According to r2SCAN, GaRh2Y (space group Fm-3m, #225) has a bulk modulus B of 152 GPa.